[MACE-MPA-0 (machine-learned potential)] monoclinic Ca2RuIrO6 (C2/m): bulk modulus = 151 GPa
[DFT-r2SCAN] layered lithium niobite, substitutional Ir on the Li site, 5.56% Ir doping: unit-cell parameter a = 2.914 Å, unit cell dimension c = 10.56 Å, avg. dopant–NN distance (6 neighbors) = 2.255 Å, volume change per atom = 1.888 %
[DFT-r2SCAN] rhombohedral InBiSe2 (R3m): unit-cell parameter a = 4.190 Å, unit cell dimension c = 23.88 Å
[DFT-r2SCAN] TaFe4In (F-43m), neutral In-on-Fe antisite, 24-atom cell: average outward movement of the atoms coordinating the defect site = 0.086 Å, largest displacement of a host atom = 0.093 Å
[DFT-PBEsol] orthorhombic InGaTeS (Ima2): E_form = -0.38 eV atom⁻¹
[r²SCAN+rVV10] (1 0 0) tetragonal LaFeCN surface (P4/nmm), d_slab = 5.4 Å: E_surf = 1.74 J m-2
[r²SCAN+D3(BJ)-ATM] RbNaMg2P2 (P4mm), neutral P vacancy (site 1 of 2), 24-atom cell: computed gap between the highest occupied and lowest unoccupied levels = 0.000 eV
[DFT (LDA)] ilmenite-type magnesium metatitanate, substitutional Hf on the Mg site, 1 of 8 replaced: net spin magnetization integrated over the cell = 2 μB, largest on-site spin moment = 0.214 μB
[DFT-PBEsol] (1 0 0) orthorhombic InGaSSe surface (Pmn21), d_slab = 3.9 Å: computed band-gap energy = 1.10 eV
[DFT-HSE06] (11-20) trigonal PdNi surface (P3m1), d_slab = 6.6 Å (remark: doubtful: it includes the strain energy of another functional's geometry): E_surf = 1.50 J m-2
[DFT-PBEsol] (1 0 0) triclinic Ag7Cu2 surface (P-1), d_slab = 9.6 Å: mean nearest-neighbor separation = 2.658 Å, vertical distance between the film's topmost and bottommost nuclei = 8.885 Å, minimum atomic pair distance r_min = 2.600 Å
[DFT-r2SCAN] Hf5IrNi2 (Fmmm), neutral B interstitial, 32-atom cell: electronic DOS in a window of about ±0.4 eV centered on the Fermi energy = 0.827 states/eV per atom
[TM] orthorhombic Rb2LiAsO4 (Cmc21): computed largest gap near EF = 3.865 eV, computed gap between the highest occupied and lowest unoccupied levels = 3.865 eV
[DFT (LDA)] triclinic Ti5CrC2N4 (P1), neutral H interstitial defect, 24-atom cell, μi = μi(pure element) (remark: doubtful: it includes the strain energy of another functional's geometry): formation energy E_f = 1.04 eV
[DFT-HSE06] Ta2NbW4 (Cm), neutral Nb-on-Ta antisite (14-fold site), 28-atom cell: electronic DOS in a window of about ±0.4 eV centered on the Fermi energy = 0.559 states/eV per atom
[DFT-PBEsol] (1 1 0) cubic Ta2VFe surface (Fm-3m), d_slab = 10.8 Å: E_surf = 2.90 J m-2